Calculations on FeSi-type AlPd with rev-vdW-DF2 yield a top of the phonon spectrum, neglecting LO/TO splitting of 351 cm^-1, an E_ZPE of 0.037 eV per atom and a molar vibrational entropy at 298 K (per mole of formula units) of 58.8 J/(mol K). With rev-vdW-DF2//r²SCAN+rVV10, we obtain for the etch step (*O)2HfF2 + H2O(g) → (*O)HfF2(OH) + *OH (H2O breaking the Hf-O back bond; once the site has reacted with 1 HF; Hf in place of the reacting Si atom; the site also has a dative bond to *OH) on α-cristobalite SiO2(101) with 4.9 single silanols per nm² (1.63 nm² cell) (remark: not checked against measurements; other bonds change too) a reaction energy at the most favourable site found (product relative to separated reactants) of -0.27 eV. With ωB97M-V//PBE0-D3(BJ), we obtain for the gas-phase reaction In(SiH3)3 → In(SiH3)2 + SiH3 (remark: not checked against measurements) a bond dissociation enthalpy at 298 K of 257.9 kJ/mol, a reaction free energy at 298 K and 1 bar of 210 kJ/mol, a reaction free energy at 500 K and 1 bar of 176 kJ/mol and a reaction free energy at 700 K and 1 bar of 142 kJ/mol. With r²SCAN+rVV10, we obtain for one cobalt atom on an unsupported 1T-phase ZrS2 monolayer with one sulfur vacancy on the upper side (adsorbed from above) (remark: the spin state depends on the k-mesh) an atomic moment of cobalt by Hirshfeld analysis of 1.99 μB and a net spin moment of 3 μB. With HSE06, we obtain for a Si dopant on a Hf site (SiHf) in ordered Hf0.5Zr0.5O2 (No. 7) (chemically ordered alloy, most stable configuration at every charge state) (remark: not checked against measurements) a relaxation volume of the defect with charge 0 of 6.7 Å3, a formation energy sensitivity to equibiaxial tensile strain in the (001) plane for the defect with charge 0, ∂E_form/∂ε of -133 meV/% and a slope of defect formation energy vs. axial tensile strain, uniaxial stress in the [100] direction, q = 0 of -67 meV/%. Calculations on a Sc dopant on an In site (ScIn) in bixbyite In2O3 (indium site of C2 point symmetry, uncharged, [defect] = 1 × 10²⁶ m⁻³) with PBEsol (partly with r²SCAN force constants) + T-matrix and Boltzmann transport (remark: the same calculation in r2SCAN missed its lab check) yield an average phonon-defect scattering rate at 0.5 THz due to the mass difference only of 0.0062 ns⁻¹, an average phonon-defect scattering rate at 1 THz due to the mass difference only of 0.094 ns⁻¹, an average phonon-defect scattering rate at 1.5 THz due to the mass difference only of 0.46 ns⁻¹, an average phonon-defect scattering rate at 2 THz due to the mass difference only of 1.4 ns⁻¹, an average phonon-defect scattering rate at 3 THz due to the mass difference only of 7.1 ns⁻¹ and an average phonon-defect scattering rate at 4 THz due to the mass difference only of 26 ns⁻¹. Calculations on the gas-phase dissociative ionization e⁻ + GaFI → GaI + F⁺ + 2 e⁻ with ωB97M-V//ωB97X-D3(BJ) (remark: not checked against measurements) yield a thermochemical threshold at 0 K of 20.66 eV. Calculations on yttrium and gallium co-doped monoclinic ZrO2 (P21/c) on 6.25% and 6.25% of cation sites respectively, with 3.12% of O sites vacant for charge compensation (stress-free, Zr28Y2Ga2O62 SQS supercell, one configuration) with HSE06 on r²SCAN+rVV10 geometries (remark: not checked against measurements) yield a calculated band gap Eg (counting any defect levels) of 5.24 eV.